Simulation summary

formula, space group, system, functional, remark, result
cubic Mo-Ru-Al compound MoRu2Al, "Fm-3m, cubic", -, DFT-PBE, -, volume per atom 14.3 Å3/atom
rhombohedral lanthanum yttrium aluminum oxide (LaYAl2O6), "R32, rhombohedral", "+3.6% uniaxial strain along [11-20], other dimensions held", DFT (r2SCAN), without LO-TO splitting, highest phonon wavenumber at q = 0 (without LO–TO splitting) 729 cm^-1
hexagonal W-Mo-Co compound WMoCo6, "P-6m2, hexagonal", "+1% biaxial strain in the (0001) plane, other dimensions held", DFT (LDA), -, density of states within about 0.2 eV of the Fermi energy 0.959 states/eV per atom; spin polarization P close to the Fermi level -2.05 %; largest local spin magnetic moment μ_spin 0.197 μ_B
Sr2RuSnO6, I4/m, +1.6% uniaxial strain along [001], DFT-PBE, -, volume per atom 13.3 Å3/atom
WMo3Te8, P-6m2, -, hybrid DFT (HSE06), -, calculated minimum direct band gap 1.289 eV
ScBiRu2O6, R3, -, PBE+U, -, density of states within about 0.2 eV of the Fermi energy 0.587 states/eV per atom; spin polarization P close to the Fermi level -46.14 %; largest local spin magnetic moment μ_spin 0.684 μ_B
tetragonal PbTiO3, P4mm, "+1.5% uniaxial strain along [110], other dimensions held", PBEsol0, -, calculated minimum direct band gap 4.581 eV
CoCl2, P-3m1, -, DFT (LDA), -, net magnetization 1.00 μB/atom
tetragonal Ce-Al compound CeAl4, "I4/mmm, tetragonal", -, RPBE, -, net magnetization 0.18 μB/atom
orthorhombic palladium disulfide, "Pbca, orthorhombic", -, LAK, -, density of states within about 0.4 eV of the Fermi energy 0.140 states/eV per atom
rhombohedral Be-Ti compound Be3Ti, "R-3m, rhombohedral", +2.4% uniaxial strain along [11-20], DFT-PBEsol, -, density of states within about 0.4 eV of the Fermi energy 0.532 states/eV per atom; spin polarization P close to the Fermi level -8.99 %; largest local spin magnetic moment μ_spin 0.587 μ_B; total energy per atom referenced to zero strain 4.036 meV per atom; axial stress under uniaxial loading (tensile positive) 5.319 GPa
rhombohedral sodium lutetium sulfide, "R-3m, rhombohedral", +1.2% shear strain between [1-100] and [11-20], DFT-PBE, -, lowest Γ-point phonon frequency excluding acoustic modes (imaginary reported as negative) 111.3 cm^-1